Simulation summary

compound; space group; system; theory; remark; result; experiment
FeB-type titanium monosilicide; Pnma; (100) surface, 13.1 Å thin film; PBEsol; doubtful: it includes the strain energy of another functional's geometry; surface energy per unit area 2.54 J/m2; -
Mg₂STe; Cm; (010) surface, 10.8 Å thin film; r2SCAN; -; ionization potential 5.89 eV; -
GePt₄Si; C2/m; (010) surface, 4.0 Å thin film; PBE; -; mean density of states in a window of roughly ±0.2 eV centred on EF 0.505 states/eV per atom; -
HfN₂Nb; Pmmn; (001) surface, 5.3 Å thin film; PBEsol; -; electron work function 3.71 eV; -
GeNiSi; F-43m; (110) surface, 5.9 Å film; PBEsol; -; electron work function 4.88 eV; -
NiPtV; Imm2; (100) surface, 6.6 Å thin film; PET-OMat-S (machine-learned potential); -; surface energy per unit area 2.40 J/m2; -
As₂Fe₂K; I4/mmm; (101) surface, 3.6 Å thin film; PBE; -; "⟨dNN⟩ 2.541 Å; slab thickness d between the centres of the outermost atoms 2.655 Å; shortest nearest-neighbor distance 2.329 Å"; -
monteponite (cadmium(II) oxide); -; (110) surface, 8.3 Å thin film; PBEsol; -; electron work function 4.95 eV; -
AsNb₂P; Imm2; neutral vacant As site (VAs), in-plane biaxial strain of -0.75%, (001)-oriented ({001} in the tetragonal setting), supercell size 36 atoms; PBEsol; -; mean density of states in a window of roughly ±0.4 eV centred on EF 0.379 states/eV per atom; -
AgAlCu; P3m1; neutral vacant Al site (VAl), supercell of 27 atoms; optB88-vdW; doubtful: the k-mesh, or the interpolation on it, may be too coarse; mean density of states in a window of roughly ±0.4 eV centred on EF 0.344 states/eV per atom; -
Al₂Ga₃NP₄; R3m; (112̄0) surface, 7.5 Å thin film; PBE; -; EA 4.08 eV; -
Hf₅N₆Zr; C2/m; -; MACE-MPA-0 (machine-learned potential); -; K0 274 GPa; -
CsGaS₂-mC16; -; neutral vacant S site (VS), 32-atom supercell, elemental reference states; r2SCAN; -; defect formation enthalpy ΔHf 2.68 eV; -
AgIn₃Na₂S₆; C2/m; P dopant on a S site (PS) (site 2 of 2), site fraction 1/18; r2SCANh; -; "theoretical largest spacing between adjacent energy levels near the Fermi level 1.212 eV; theoretical E_gap (HOMO-LUMO) 0.000 eV"; -
magnesium phosphide (Mg₃P₂); P3̄m1; (112̄0) surface, 8.3 Å thin film; r2SCAN; -; EA 3.11 eV; -
As₂BaCu₂; I4/mmm; (100) surface, 8.4 Å thin film; r2SCAN+D3(BJ); doubtful; mean density of states in a window of roughly ±0.2 eV centred on EF 0.432 states/eV per atom; -
L12 PtAu3; Pm-3m; Zn substituting for Pt, 1 in 8; PBEsol; doubtful; energy of substitution -0.99 eV; -
beta-cobalt; -; -; PBE; -; K0 248 GPa; bulk modulus = 187 GPa (fcc)
BiSbNb2Cl16; C2; -; optB86b-vdW; -; hole effective mass (harmonic mean over directions) 1.932 m₀; -
Ag₃Au; -; (0001) slab, ~9 Å thick, outermost Ag replaced by Mg; PBE; -; electron work function 3.82 eV; -
cadmium pyroarsenate (Cd₂As₂O₇); -; (110) slab, around 11 Å in thickness; PBE0@PBE; -; ionization potential 8.97 eV; -
N₃Nb₂Ti; Cmcm; (010) surface, 7.6 Å thin film; r2SCAN+SOC; -; mean density of states in a window of roughly ±0.2 eV centred on EF 0.442 states/eV per atom; -
delta-tungsten mononitride; P6̄m2; -; PBE; -; "a 2.866 Å; c-axis length 2.900 Å; density 15.92 g cm⁻³; ⟨dNN⟩ 2.200 Å; shortest nearest-neighbor distance 2.200 Å"; a = 2.893, c = 2.826 Å (hexagonal, WC type (Bh), possibly oxygen-containing), density = 15940 kg/m³, or 15.94 g/cm³ (hexagonal)
GaInS₂; R3m; 2D slab, 4L; LDA; -; cleavage energy Ecl 0.25 J/m2; -
zinc blende GeSi; F4̄3m; (110) surface, 7.9 Å thick hydrogen-passivated film; r2SCAN; -; ionization potential 4.72 eV; -
tungsten tetraboride (WB₄); Immm; Mo dopant on a W site (MoW), biaxial ε∥ = +1.5% on (001), doping level 1/6; PBEsol; -; mean density of states in a window of roughly ±0.4 eV centred on EF 0.106 states/eV per atom; -
GaLi₂PTe; -; (110) slab, ~10 Å thick, indexed on the ordered crystal's axes, outermost Li replaced by Ag; r2SCAN; -; electron work function 4.83 eV; -
ferroelectric LN; R3c; -; HSE06@PBE; -; theoretical smallest valence-to-conduction band gap at the same k-point 5.493 eV; smallest direct gap = 4.0 eV (single crystal, 298 K, direct transition)
δ-molybdenum mononitride; P6₃mc; vanadium dopant on a Mo site (site 2 of 2), site fraction 1/16; r2SCAN+rVV10; -; mean density of states in a window of roughly ±0.4 eV centred on EF 0.393 states/eV per atom; -
Ge2Y2Te5; P-3m1; neutral Y interstitial, 36-atom cell, from the pure elements; PET-OMat-S (machine-learned potential); doubtful: it includes the strain energy of another functional's geometry; defect formation enthalpy ΔHf -1.87 eV; -
In4AlP4As; Cm; -; B3LYP; -; theoretical energy band gap 1.80 eV; -
hexagonal cadmium telluride; -; (101̄0) surface, 16.2 Å thin film; r2SCAN; doubtful: it includes the strain energy of another functional's geometry; surface energy per unit area 0.24 J/m2; -